Q: What does PET-OMAD-S (machine-learned potential) give for ordered K0.25Li0.75HSe (P2)?
A: The wavenumber of the lowest-lying optical phonon at the Brillouin zone centre (negative if imaginary) is 28.83 cm-1.

Q: What does DFT (PBEsol) give for Hg3Mg3SSe5 (P3m1)?
A: The wavenumber of the lowest-lying optical phonon at the Brillouin zone centre (negative if imaginary) is 17.99 cm-1.

Q: What does HSE06 hybrid DFT give for BaMoS3 (Pm-3m)?
A: The wavenumber of the lowest-lying optical phonon at the Brillouin zone centre (negative if imaginary) is 68.03 cm-1.

Task: estimate the MACE-MPA-0 (machine-learned potential) result for ordered HfSi0.5Ge0.5O4 (Cmmm).
Answer: wavenumber of the lowest-lying optical phonon at the Brillouin zone centre (negative if imaginary) 54.71 cm-1

Q: What does DFT (PBEsol) give for Zr3VC3N (R3m)?
A: The wavenumber of the lowest-lying optical phonon at the Brillouin zone centre (negative if imaginary) is 127.4 cm-1.

Task: estimate the DFT (PBEsol) result for BaTiSe3 (P3m1).
Answer: wavenumber of the lowest-lying optical phonon at the Brillouin zone centre (negative if imaginary) 77.86 cm-1

Task: estimate the MACE-MPA-0 (machine-learned potential) result for ordered TiTa0.5Nb0.5CuAl5 (I4/mmm).
Answer: wavenumber of the lowest-lying optical phonon at the Brillouin zone centre (negative if imaginary) 64.11 cm-1

Task: estimate the Stillinger-Weber (force field) result for Cd3SSeTe (Imm2).
Answer: wavenumber of the lowest-lying optical phonon at the Brillouin zone centre (negative if imaginary) 74.22 cm-1

Q: What does MACE-MPA-0+D3(BJ) (machine-learned potential) give for Te4As3PSe2 (Cm)?
A: The wavenumber of the lowest-lying optical phonon at the Brillouin zone centre (negative if imaginary) is 54.35 cm-1.

Q: What does MACE-MPA-0 (machine-learned potential) give for Ag2CuAl4 (R-3m)?
A: The wavenumber of the lowest-lying optical phonon at the Brillouin zone centre (negative if imaginary) is 23.06 cm-1.

Task: estimate the EAM (force field) result for ZrTaMo4 (Cmmm).
Answer: wavenumber of the lowest-lying optical phonon at the Brillouin zone centre (negative if imaginary) 114.5 cm-1

Q: What does SevenNet-l3i5+D3(BJ) (machine-learned potential) give for ordered Hf0.8Zr0.2S1.8Se0.2 (P3m1)?
A: The wavenumber of the lowest-lying optical phonon at the Brillouin zone centre (negative if imaginary) is 16.18 cm-1.

Q: What does DFT (PBEsol) give for Cs2UO2Cl4 (C2/m) (+1.5% biaxial strain in the (010) plane)?
A: The wavenumber of the lowest-lying optical phonon at the Brillouin zone centre (negative if imaginary) is 28.10 cm-1, the mean clamped-ion dielectric constant is 2.948 and the long-wavelength index of refraction (isotropic average) is 1.717.
As measured, unstrained Cs2UO2Cl4 (C2/m) has a refractive index of 1.614 (at 589 nm, least principal value).

Q: What does SevenNet-l3i5 (machine-learned potential) give for ordered AlAs0.5Sb0.5 (R3m)?
A: The wavenumber of the lowest-lying optical phonon at the Brillouin zone centre (negative if imaginary) is 43.56 cm-1.

Task: estimate the DFT (PBEsol) result for Nb3Cu (Cmmm).
Answer: wavenumber of the lowest-lying optical phonon at the Brillouin zone centre (negative if imaginary) 89.02 cm-1

Task: estimate the DFT (PBEsol) result for YAuO2 (P6_3/mmc) (+3% uniaxial strain along [11-20]).
Answer: wavenumber of the lowest-lying optical phonon at the Brillouin zone centre (negative if imaginary) 19.56 cm-1, mean clamped-ion dielectric constant 5.616 and long-wavelength index of refraction (isotropic average) 2.370

Task: estimate the PET-OMat-S (machine-learned potential) result for Rh2CoAgAl4 (R-3m).
Answer: wavenumber of the lowest-lying optical phonon at the Brillouin zone centre (negative if imaginary) 101.6 cm-1

Task: estimate the vdW-DF-C09 result for Ag2CaGe (Fm-3m).
Answer: wavenumber of the lowest-lying optical phonon at the Brillouin zone centre (negative if imaginary) 92.39 cm-1

Task: estimate the r2SCAN meta-GGA result for Ba4CoCuSi6 (Fmm2) (remark: doubtful: the result may have an error that comes from the set-up or the analysis).
Answer: wavenumber of the lowest-lying optical phonon at the Brillouin zone centre (negative if imaginary) -165.7 cm-1

Q: What does PET-MAD-S 1.6 (machine-learned potential) give for YZrGe (I4/mmm)?
A: The wavenumber of the lowest-lying optical phonon at the Brillouin zone centre (negative if imaginary) is 110.4 cm-1.

Task: estimate the MACE-MPA-0 (machine-learned potential) result for Sc6MnTeSe (P-62m).
Answer: wavenumber of the lowest-lying optical phonon at the Brillouin zone centre (negative if imaginary) 28.63 cm-1

Task: estimate the PET-OMat-S (machine-learned potential) result for MoP (P6_3/mmc) (-1% biaxial strain in the (0001) plane).
Answer: wavenumber of the lowest-lying optical phonon at the Brillouin zone centre (negative if imaginary) 164.2 cm-1

Task: estimate the MACE-MPA-0 (machine-learned potential) result for Au2Cu3NiSn2 (Amm2).
Answer: wavenumber of the lowest-lying optical phonon at the Brillouin zone centre (negative if imaginary) 35.53 cm-1

Task: estimate the PET-OMat-S (machine-learned potential) result for Zr4Ti3Al5V4 (I4mm).
Answer: wavenumber of the lowest-lying optical phonon at the Brillouin zone centre (negative if imaginary) 79.23 cm-1

Task: estimate the PET-MAD-S 1.6 (machine-learned potential) result for Hf2WC2N (Imm2).
Answer: wavenumber of the lowest-lying optical phonon at the Brillouin zone centre (negative if imaginary) 100.6 cm-1

Q: What does HSE06 hybrid DFT give for Ti2GaC (R3m)?
A: The wavenumber of the lowest-lying optical phonon at the Brillouin zone centre (negative if imaginary) is 118.1 cm-1.

Task: estimate the SevenNet-0 (machine-learned potential) result for La4SiO8 (C2/m).
Answer: wavenumber of the lowest-lying optical phonon at the Brillouin zone centre (negative if imaginary) -453.6 cm-1

Task: estimate the SevenNet-0+D3(BJ) (machine-learned potential) result for C6H6Al2F2O4 (P-1).
Answer: wavenumber of the lowest-lying optical phonon at the Brillouin zone centre (negative if imaginary) 68.15 cm-1

Q: What does r2SCAN meta-GGA give for ordered CaZn2Al0.5Ga1.5 (C222)?
A: The wavenumber of the lowest-lying optical phonon at the Brillouin zone centre (negative if imaginary) is 71.90 cm-1.

Q: What does DFT-LDA give for Ta2Co3NiSi4 (P-4m2) (remark: doubtful)?
A: The wavenumber of the lowest-lying optical phonon at the Brillouin zone centre (negative if imaginary) is 85.67 cm-1.

Task: estimate the MACE-MPA-0 (machine-learned potential) result for Na4CdZnSn2 (C2/m).
Answer: wavenumber of the lowest-lying optical phonon at the Brillouin zone centre (negative if imaginary) 44.07 cm-1

Task: estimate the r²SCAN+rVV10 result for Pb2Sc2S3Po2 (P-3m1).
Answer: wavenumber of the lowest-lying optical phonon at the Brillouin zone centre (negative if imaginary) 14.87 cm-1